crystal	symmetry	system	theory	remark	result
the reaction N(CH3)2* + N2H4* → HN(CH3)2* + NH2NH* on N-terminated ε-TaN(10-11)	-	-	r2SCAN+rVV10//rev-vdW-DF2	the same calculation in rev-vdW-DF2 missed its lab check	activation barrier from reactants adsorbed at infinite separation 0.39 eV
HfCl₄ adsorbed on Ru(0001) precovered with 1 ML H in fcc hollows	-	coverage 0.99 per nm², intact	rev-vdW-DF2	not checked against measurements	binding energy to the surface (negative if bound) -0.41 eV
fragmentation of adsorbed Ti(C₂H₅)Br₃ into TiBr₃ and C₂H₅ adspecies on Al-terminated Al₃Ti(110)	-	-	harmonic transition-state theory on rev-vdW-DF2	this method missed its lab check on barriers	200 °C forward rate constant, log10(k/s⁻¹) 8.1; 300 °C forward rate constant, log10(k/s⁻¹) 9.1; 400 °C forward rate constant, log10(k/s⁻¹) 9.8
H₂O₂/Si(111):CH₃, with each top-layer Si bonded to a single CH₃	-	coverage 0.87 per nm², intact	rev-vdW-DF2//r2SCAN+rVV10	not checked against measurements; at best metastable, as a reacted form is lower in r2SCAN+rVV10	binding energy to the surface (negative if bound) -0.17 eV
the gas-phase ion-pair formation e⁻ + NiCl2(PH3) → NiCl2⁻ + PH3⁺ + e⁻	-	-	PBE0-D3(BJ)//ωB97X-D3(BJ)	not checked against measurements	thermochemical onset at 0 K 7.75 eV
amorphous InGaZnO_x (In/Ga/Zn molar ratio 1/1/4)	-	In atom (neighbours O at 2.05, 2.06, 2.18, 2.19 and 2.30 Å; nearest metal Zn at 3.07 Å; 3.55 Å from the defect) at interstitial H (charge 0; as H on metal; nearest metals Zn at 1.7 Å, Zn at 2.0 Å, Zn at 3.0 Å, Zn at 3.2 Å and In at 3.3 Å)	r2SCAN	a learned potential made the glass; the structure isn't a minimum in HSE06; this form is never the stable one in HSE06	spin-up minus spin-down s-electron count in the atomic PAW sphere -0.001 electrons; p-projected spin density integrated over the atomic PAW sphere 0.000 electrons; atomic d spin population ρd within the PAW radius 0.000 electrons
Au (gold)	Fm-3m, #225	(111) ISF, under 3% tensile strain along the plane's normal, counting the work against that constant stress	r2SCAN	not checked against measurements	fault energy per unit area 13.4 mJ/m²
added indium atom in sp²-hybridized amorphous BN	-	charge +2, Fermi level at mid-gap, mean over cells' lowest sites	HSE06 on r2SCAN geometries	not checked against measurements; the glass is a bond-switching model; the glass settled further in some cells; charge or spin leaves the guest in some cells	E_sol (ref. free In atom) -0.26 eV
amorphous Si₃N₄, surface groups: 4.3 NH₂/nm² + 4.3 NH/nm²	-	reaction [C4H7O2]* + Ru(EtCp)2 → EtCp* + [C4H7O2]Ru(EtCp) (Ru(EtCp)2 = bis(ethylcyclopentadienyl)ruthenium) at a full inhibitor layer of butanoic acid (bound by nPrCOOH + NH2* → C4H7O2* + NH3; 4.3 per nm²), less one molecule per cell,, 1.16 nm² cell, gas at 10 Pa	transition-state theory on optB88-vdW//r2SCAN+rVV10	not checked against measurements; from a constrained structure, not a true saddle; its edge-sharing tetrahedra may be unusually reactive; one patch of a glass that a learned potential made; the slab has a lower form; with estimated vibrations	log10 of the forward rate constant from the adsorbed state (s⁻¹) at 250 °C -36.4
aqueous conversion of [Hf(C2O4)(OH)2(H2O)3] (pentagonal bipyramidal, singlet, ligand bound by 2 carboxyl O) to [Hf(C2O4)(OH)2(H2O)2] (octahedral, singlet, ligand bound by 2 carboxyl O)	-	balanced by liquid water; ligand, in any protonation state: oxalate	ωB97M-V/SMD//B3LYP-D4 with no outer waters	not checked against measurements	standard Gibbs energy change (ΔG°, 25 °C) -0.4 kJ mol⁻¹
isolated system of one neutral helium atom and one neutral argon atom	-	lowest electronic state found	scalar-relativistic r2SCAN	-	HOMO level at 0.05 Å separation -3.71 eV; HOMO level at 0.07 Å separation -3.57 eV; HOMO level at 0.1 Å separation -3.39 eV; HOMO level at 0.125 Å separation -3.20 eV; HOMO level at 0.15 Å separation -2.52 eV; HOMO level at 0.2 Å separation -2.72 eV
the gas-phase ion-pair formation e⁻ + CrOCl3 → CrCl3⁺ + O⁻ + e⁻	-	-	CCSD(T)//ωB97X-D3(BJ)	not checked against measurements; some of this molecule's thresholds have a large triples correction	thermochemical onset at 0 K 13.09 eV